1. Sr₃Cu₄Zn₂ [C2/m, #12]: r2SCAN width of the hyperbolic region 0.00 eV, absorptive part ε_2 of the interband dielectric function averaged from 800 to 2500 nm 39
2. La₂W₂C₃ [C2/m, #12]: r2SCAN V/N 16.5 Å³/atom
3. ordered SrBr₁.₅Cl₀.₅ [C2/m, #12]: r2SCAN+rVV10 bromine 4p occupation number per atom 5.8, mean energy of the filled bromine 4p states measured from the valence band edge -0.97 eV, chlorine 3p occupation number per atom 5.8, mean energy of the filled chlorine 3p states measured from the valence band edge -2.17 eV
4. Au₄Sb [I4/m, #87]: r2SCAN ω_p 5.59 eV, Fermi velocity v_F (rms) 9.56 ×10⁵ m/s, ρ·λ 15.7 ×10⁻¹⁶ Ω m², plasma frequency along the direction where it is lowest 5.57 eV, maximum plasma frequency 5.62 eV, ρλ product along the best axis 15.1 ×10⁻¹⁶ Ω m²
5. C₁₅H₁₆AlN₃O [P1̄, #2]: r2SCAN+rVV10 carbon 2p occupation number per atom 2.9, mean energy of the filled carbon 2p states measured from the valence band edge -4.61 eV, oxygen 2p occupation number per atom 4.7, mean energy of the filled oxygen 2p states measured from the valence band edge -5.00 eV
6. Sr₂LaIrO₆ [R3̄, #148]: r2SCAN bulk elastic modulus 130 GPa
7. Zr4SnN2S [P-6m2]: r2SCAN (ρλ)_max (worst transport axis) 29.8 ×10⁻¹⁶ Ω m²
8. theta-CuGa2 [P4/mmm]: r2SCAN reflectivity for light of wavelength 450 nm 70 %, reflectivity for light of wavelength 550 nm 67 %, reflectivity for light of wavelength 633 nm 65 %, reflectivity for light of wavelength 650 nm 65 %
9. SrCuF₄ [Cmc2₁, #36]: r2SCAN conduction-band effective mass along a 3.9 m0, electron mass parallel to the c-axis 31 m0
10. Hf₄CuAg [P4/mmm, #123]: r2SCAN Fermi-level density of states 0.50 per eV per atom
11. SrMg₃ [Fm3̄m, #225]: r2SCAN average Sr Bader charge 1.09 e, average Mg Bader charge -0.36 e
12. TlPuSbO6 [Cm]: r2SCAN ΔE_f -1.89 eV per atom